{"formula": "Zn2Ti3O8", "sg": "P31c", "xc": "r2SCANh", "ΔH_f [eV atom⁻¹]": -2.82}
{"formula": "Mg7Si2B10", "sg": "P-6m2", "xc": "r2SCAN, from the optical spectrum", "intraband plasma frequency [eV]": 5.63}
{"formula": "HfCu2Se3", "sg": "C2/m", "case": "temperature: 900, bands: hse06, carriers: holes, doping: 19", "xc": "phonons at Γ and the response to a field (r2SCAN)", "DC dielectric constant specified in the AMSET settings": 14.6, "effective polar optical phonon energy ħω_po [meV]": 22}
{"formula": "NaAgGaAlO4", "sg": "P2/m", "xc": "HSE", "calculated direct band gap [eV]": 3.31}
{"formula": "GaGe2P", "sg": "I-42d", "case": "carriers: electrons", "xc": "HSE", "minimum eigenvalue of the electron effective mass tensor at the HSE06 level [m₀]": 0.18, "HSE06 electron effective mass along the heaviest direction [m₀]": 0.24, "assured electron density-of-states effective mass (HSE06) [m₀]": 0.49, "electron Fermi-surface complexity factor calculated with the HSE06 hybrid functional": 3.6, "assured HSE06 conduction-band complexity factor": 3.6, "smallest HSE06-calculated vertical energy difference between the electron band and the next band near the CB edge [eV]": 0.01}
{"formula": "TiPtO4", "sg": "I4_1md", "xc": "r²SCAN", "theoretical density [g/cm^3]": 7.94, "energy above the convex hull of competing phases [meV atom⁻¹]": 18, "cohesive energy [eV atom⁻¹]": 5.58}
{"formula": "Cu3ScGa2O6", "sg": "P63/mcm", "xc": "r2SCAN+U", "magnetization M [μB per atom]": 0.00}
{"formula": "AgIn3Te5", "sg": "R3", "xc": "HSE", "calculated band gap [eV]": 1.68, "experiment": "AgIn3Te5 (sphalerite, F-43m): band gap 1.1 eV"}
{"formula": "Be2Ti2C3(01-15) surface", "sg": "R-3m", "xc": "r²SCAN", "work function φ [eV]": 4.24}
{"formula": "CuBSe2(120) surface", "sg": "Pna2_1", "xc": "r²SCAN", "specific surface energy [J m⁻²]": 0.34}
{"formula": "ZnO", "sg": "P63mc", "xc": "r²SCAN", "ΔH_f [eV atom⁻¹]": -1.63, "experiment": "ZnO (hexagonal, P63mc): formation enthalpy -350.5 kJ/mol, or -1.816 eV/atom (298 K)"}
{"formula": "AlZnSbTe", "sg": "R3m", "case": "temperature: 300", "xc": "HSE", "lattice thermal conductivity along the most conductive direction at room temperature from the Boltzmann transport equation with HSE06 [W m⁻¹ K⁻¹]": 15.83, "isotropic average of κ_l at room temperature in the absence of isotopic disorder (HSE06 Boltzmann transport calculation) [W m⁻¹ K⁻¹]": 15.92, "4ph share of the total scattering rate of heat-carrying phonons at room temperature (HSE06 phonon BTE) [%]": 15.7, "thermal-conductivity-weighted median phonon mean free path at room temperature from HSE06 BTE calculations [nm]": 91.7, "a-axis lattice thermal conductivity at room temperature (BTE, HSE06) [W m⁻¹ K⁻¹]": 15.83, "lattice thermal conductivity along the b axis at room temperature from the Boltzmann transport equation with HSE06 [W m⁻¹ K⁻¹]": 15.83}